Simulation summary

r2SCAN run on La2H4S (R-3m) finished: nearest-neighbour La–H distance = 2.33 Å, nearest-neighbour H–S distance = 3.00 Å
r2SCAN run on La4IrCu3 (Pmm2) finished: shortest Cu–Cu bond length = 2.64 Å, nearest-neighbour Ir–Cu distance = 2.79 Å, nearest-neighbour La–Ir distance = 2.90 Å, nearest-neighbour La–Cu distance = 2.99 Å
r2SCAN run on SrReN3 (No. 15) finished: nearest-neighbour Re–N distance = 1.73 Å, nearest-neighbour Sr–N distance = 2.51 Å
r2SCAN run on Li4BeCl6 (No. 9) finished: nearest-neighbour Be–Cl distance = 2.01 Å, nearest-neighbour Li–Cl distance = 2.38 Å
r2SCAN+rVV10 run on YMnB (P4/nmm) finished: nearest-neighbour Mn–B distance = 2.11 Å, nearest-neighbour Y–B distance = 2.81 Å
r2SCAN+rVV10 run on Rb3Mg2CdCl9 (No. 164) finished: nearest-neighbour Mg–Cl distance = 2.48 Å, nearest-neighbour Cd–Cl distance = 2.59 Å, nearest-neighbour Rb–Cl distance = 3.55 Å
r2SCAN run on Sr2RhPd3Ga4 (No. 115) finished: nearest-neighbour Pd–Ga distance = 2.51 Å, nearest-neighbour Rh–Ga distance = 2.51 Å, nearest-neighbour Sr–Pd distance = 3.32 Å
r2SCAN+rVV10 run on Ga3AsTe3 (No. 31) finished: nearest-neighbour Ga–As distance = 2.45 Å, nearest-neighbour Ga–Te distance = 2.56 Å
r2SCAN+rVV10 run on Ba2SiAs2 (P21/c) finished: shortest Si–Si bond length = 2.27 Å, nearest-neighbour Si–As distance = 2.31 Å, nearest-neighbour Ba–As distance = 3.27 Å
r2SCAN run on Y4Co7Sn6 (No. 229) finished: nearest-neighbour Co–Sn distance = 2.67 Å, nearest-neighbour Y–Co distance = 3.05 Å
r2SCAN+rVV10 run on TlPbAcBr6 (No. 102) finished: nearest-neighbour Pb–Br distance = 3.00 Å, nearest-neighbour Ac–Br distance = 3.03 Å, nearest-neighbour Tl–Br distance = 3.21 Å
r2SCAN run on Y2Fe3Rh (P63/mmc) finished: shortest Fe–Fe bond length = 2.59 Å, nearest-neighbour Fe–Rh distance = 2.67 Å, nearest-neighbour Y–Rh distance = 3.05 Å